First-principles data

We ran PET-OMAD-S (machine-learned potential) on VPd₂Ag (P4/mmm, tetragonal) and found that its bulk modulus is 169 GPa.